Within r2SCAN, Mg_i migration in IrSi (space group Pnma, No. 62) (b is the shortest and c the longest lattice vector) is found to have a Bader charge of Mg (at the transition state) of 1.60 e, a magnetic moment of Mg (at the transition state) of 0 μB, a relaxation volume (at the transition state) of 18.8 Å³, a shortest Mg-Si distance (at the transition state) of 2.39 Å and a shortest Mg-Ir distance (at the transition state) of 2.46 Å.

An added Mg atom (bonded to 7 O at 2.02 to 2.48 Å; 3.2 Å into the monoclinic HfO2(010) from the electrode's outer plane) at Mg on Hf's site (3.2 Å into the monoclinic HfO2(010) from the electrode's outer plane) in a stack of Mo(110)/m-HfO2(010)/Mo(110) (+5.6 O/nm²) was studied in r2SCAN (remark: one small model of the interface), where its Bader charge of Mg (ground state) equals 1.77 e and its gain of electrons on the atom with a core hole (in the bands within about 1 eV of the Fermi level) equals 0.02.

Within r2SCAN, the (Mg_Al–Y_Al) defect complex in alpha-Al2O3 (space group R-3c, No. 167) (charge -1, atom: Mg with 6 O at 1.92 to 2.11 Å, part of the defect) is found to have a Bader charge of Mg (ground state) of 1.66 e.

Within r2SCAN, amorphous Ti47N33O20 with one Ti atom replaced by Mg (averaged over the different sites) (remark: a learned potential made the glass) is found to have a Bader charge of Mg of 1.71 e, a Bader volume of Mg of 4.7 Å³, a magnetic moment of Mg of 0 μB and a distance from Mg to its nearest atom of 2.04 Å.

Within r²SCAN on r²SCAN+rVV10 geometries, a surface Mg atom (bonded to 4 O, and to F of the adsorbate; 0.1 Å below the adsorbate-free surface's top heavy atom) beside reacted hexafluorobutadiene (split into C4F5 (on Mg and O) and F (on Mg)) on bare MgO (100) substrate (adsorbed at an areal density of 0.71/nm²) (remark: other products may be lower) is found to have a Bader charge of Mg (ground state) of 1.68 e and a Bader charge of Mg (with the core hole, counting its charge) of 2.27 e.

Within r2SCAN, the Mg_Ru defect in Ru2Al3 (space group I4/mmm, No. 139) is found to have a Bader charge of Mg of 1.57 e, a magnetic moment of Mg of 0 μB, a relaxation volume of 7.1 Å³, a shortest Mg-Al distance of 2.70 Å and a shortest Mg-Ru distance of 2.76 Å.

Within r2SCAN, magnesium diffusion via vacancies in NbAl3 (space group I4/mmm, No. 139) (on the Al sublattice, in a pair with one Al vacancy) is found to have a Bader charge of Mg (in the lowest state) of 1.51 e, a magnetic moment of Mg (in the lowest state) of 0 μB, a relaxation volume (in the lowest state) of 2.0 Å³, a shortest Mg-Nb distance (in the lowest state) of 2.77 Å and a shortest Mg-Al distance (in the lowest state) of 2.86 Å.

The (Mg_Si–O_C) defect complex in 4H-SiC (4H polytype, charge 0, on the Si site with 4 C at 1.88 to 1.89 Å and the C site with 4 Si at 1.88 to 1.90 Å, atom: Mg with 3 C at 2.06 to 2.07 Å and 1 O at 2.12 Å, part of the defect) was studied in r2SCAN, where its Bader charge of Mg (ground state) equals 1.58 e.